Formula & Space group & System & Method & Remark & Result \\
\hline
the gas-phase ligand exchange Pt(acac)2 + SiCl4 → Pt(acac)Cl + SiCl3OC(CH3)(CHC(CH3)(O)) & - & acac: acetylacetonate & ωB97X-D3(BJ) & - & singlet TS entropy with respect to the isolated reactants (step 1 of 2, 298 K, 1 bar) -175.2 J/(mol K); ZPE correction to the TS enthalpy relative to the isolated reactants (singlet surface, step 1 of 2) 1.1 kJ/mol \\
wurtzite zinc oxide & - & substitutional Ni on the Zn site, net spin moment: 3 μB for charge +1, 2 μB for charge 0 & HSE06 + one-dimensional multiphonon theory & from an extrapolated curve; such values missed their lab check badly, and real capture can be far faster & direct NMP hole capture cross section, 300 K, charge state 0 4.2e-15 cm²; direct NMP hole capture cross section, 150 K, charge state 0 6.1e-15 cm²; direct NMP hole capture cross section, 450 K, charge state 0 3.2e-15 cm²; nonradiative hole capture coefficient at 300 K, direct multiphonon emission, for a centre initially in charge state 0 3.7e-08 cm³/s; local Arrhenius activation energy of the cross-section for capturing a hole at charge 0, near 300 K -0.02 eV \\
clean amorphous Al$_{2}$O$_{3}$ surface & - & surface Al atom (bonded to 5 O; 2.4 Å below the adsorbate-free surface's top heavy atom) beside intact adsorbed ZnEt2, coverage 0.90 × 10¹⁴ cm⁻² & r2SCAN on r2SCAN+rVV10 geometries & one small patch, and a learned potential made the glass; at best metastable, as a reacted form is lower; a bond of the surface opens & Al Bader charge (ground state) 2.50 e; q$_{Bader}$(Al) with the core hole (hole charge included) 2.92 e \\
single HfS$_{2}$ sheet placed on a single polar sheet of CuGaP$_{2}$Se$_{6}$ & - & commensurate √3×√3 on 1×1 cells, rotated by 30°, strain applied to the polar layer, as its dipole turns from pointing away from HfS$_{2}$ to pointing at it & HSE06-D3(BJ) on r2SCAN+rVV10 geometries & not checked against measurements; probably too large, from the D3 term & energy change per unit area -2.80 meV/Å² \\
CHCHCHC* → CCHCHC* + H* on Ir(100) & - & - & rev-vdW-DF2 & - & d$_{TS}$(C-H), breaking bond 1.42 angstrom; magnitude of the imaginary frequency at the transition state in the rigid-slab approximation 667 cm^-1; net Bader charge of the adsorbate at the transition state -0.62 e; ZPE correction to E$_{a}$,fwd -0.13 eV \\
Al$_{3}$Ni$_{2}$ & P$\bar{3}$m1 & La diffusion via vacancies, substituting for Ni, as a complex with a vacant Ni site & r²SCAN & - & transition-state lanthanum magnetic moment 0 μ_B; transition-state relaxation volume 16.4 Å3; d$_{min}$(La-Ni) at the TS 2.62 angstrom; d$_{min}$(La-Al) at the TS 3.15 angstrom \\
the gas-phase dissociative ionization e⁻ + GaMe(NHtBu) → GaMe + NHtBu⁺ (rearranged) + 2 e⁻ & - & - & CCSD(T)//ωB97X-D3(BJ) & not checked against measurements & 0 K thermochemical limit for the reaction 6.95 eV \\
MgZnSe2 & P-4m2 & Re on Zn's site, an ordered alloy, with the pure elements as reservoirs & rev-vdW-DF2 with HSE06 band edges & not checked against measurements & formation energy (E$_{F}$ = E$_{g}$/2) 4.75 eV; preferred defect charge q with the electron chemical potential at mid-gap 1 e \\